VHfSc2O (P4/mmm, No. 123)
functional: HSE06
remark: not the ground state
density of states within about 0.2 eV of the Fermi level: 0.496 states/eV per atom
spin polarisation near the Fermi level: -37.48 %
largest spin moment on one atom: 2.700 μB

CdLa3 (Pm-3m, No. 221)
functional: LDA
remark: doubtful
density of states within about 0.2 eV of the Fermi level: 1.146 states/eV per atom
mean Fermi velocity: 3.454 10⁵ m/s

Pd2Mg3Ca2 (C2/m, No. 12), under biaxial strain of +2% in the (001) plane
functional: PBEsol
density of states within about 0.2 eV of the Fermi level: 0.521 states/eV per atom
energy relative to the unstrained cell: 4.037 meV/atom
mean in-plane stress, positive in tension: 1.360 GPa

ZnHf2N (Cmcm, No. 63)
functional: mBEEF
density of states within about 0.2 eV of the Fermi level: 0.395 states/eV per atom

AlCuPdRh (F-43m, No. 216), at 6 gigapascals
functional: HSE06
density of states within about 0.2 eV of the Fermi level: 0.160 states/eV per atom
mean Fermi velocity: 10.13 10⁵ m/s

AuPtTi (P4/nmm, No. 129)
functional: HSE06
density of states within about 0.2 eV of the Fermi level: 0.282 states/eV per atom

Si5C3 (R3m, No. 160), uniaxial strain ε = -2% along [0001]
functional: r2SCAN+D3(BJ)-ATM
density of states within about 0.2 eV of the Fermi level: 0.141 states/eV per atom
energy relative to the unstrained cell: 6.650 meV/atom
uniaxial stress, positive in tension: -7.982 GPa

Cd4SnSe2Te3 (Cm, No. 8), keeping the SnGe4Se2Te3 lattice
functional: TASK
density of states within about 0.2 eV of the Fermi level: 0.119 states/eV per atom

L21 AlRu2Nb, uniaxial strain ε = +1% along [111]
functional: r2SCAN+rVV10
density of states within about 0.2 eV of the Fermi level: 0.046 states/eV per atom
energy relative to the unstrained cell: 1.383 meV/atom
uniaxial stress, positive in tension: 3.253 GPa

AgTi (Pmma, No. 51)
functional: rMS-RPBEl
density of states within about 0.2 eV of the Fermi level: 0.805 states/eV per atom
mean Fermi velocity: 3.530 10⁵ m/s
spin polarisation near the Fermi level: 3.36 %
largest spin moment on one atom: 0.981 μB

ScB4N5 (I-4m2, No. 119)
functional: SG4
density of states within about 0.2 eV of the Fermi level: 0.218 states/eV per atom

Sc2MgSe (R-3m, No. 166)
functional: PBEsol
density of states within about 0.2 eV of the Fermi level: 0.721 states/eV per atom
mean Fermi velocity: 2.831 10⁵ m/s
shear modulus (Hill average): 30.36 GPa
Young's modulus (Hill average): 77.07 GPa
elastic constant C11: 108.6 GPa
elastic constant C12: 24.42 GPa

Ti6PdPt (Pm-3)
functional: LDA
density of states within about 0.2 eV of the Fermi level: 1.244 states/eV per atom

Au2Ta (P6/mmm, No. 191)
functional: HSE06
density of states within about 0.2 eV of the Fermi level: 0.234 states/eV per atom
mean Fermi velocity: 7.739 10⁵ m/s
shear modulus (Hill average): 69.93 GPa
Young's modulus (Hill average): 188.5 GPa
elastic constant C11: 333.8 GPa
elastic constant C12: 172.2 GPa

Ni2HfSi2 (I4/mmm, No. 139)
functional: HSE06
density of states within about 0.2 eV of the Fermi level: 0.345 states/eV per atom

FeGeF6 (R-3, No. 148)
functional: LDA+U
remark: doubtful: the run may have ended in a false, metastable or unconverged electronic or spin state
density of states within about 0.2 eV of the Fermi level: 0.629 states/eV per atom
spin polarisation near the Fermi level: -99.98 %

Nb2Ti2C3 (R3m)
functional: r2SCAN+rVV10+SOC
density of states within about 0.2 eV of the Fermi level: 0.427 states/eV per atom

rhombohedral CuLaO3
functional: r2SCAN+SOC
density of states within about 0.2 eV of the Fermi level: 0.256 states/eV per atom

IrTi2Si3 (P4/mmm, No. 123), keeping the Ru2IrSi3 lattice
functional: HSEsol
density of states within about 0.2 eV of the Fermi level: 0.663 states/eV per atom

CoRuSc2 (Fm-3m, No. 225)
functional: vdW-DF-C09
density of states within about 0.2 eV of the Fermi level: 0.611 states/eV per atom
mean Fermi velocity: 5.324 10⁵ m/s

Au5Si (P-62m, No. 189)
functional: PBEsol
density of states within about 0.2 eV of the Fermi level: 0.345 states/eV per atom

TaLaPO (P4/nmm, No. 129)
functional: PBEsol
density of states within about 0.2 eV of the Fermi level: 0.409 states/eV per atom

Ga2Co3B2 (Cmmm, No. 65)
functional: HSEsol
density of states within about 0.2 eV of the Fermi level: 0.356 states/eV per atom

ZrNbN2 (Pmmn)
functional: LDA (VWN)
density of states within about 0.2 eV of the Fermi level: 0.418 states/eV per atom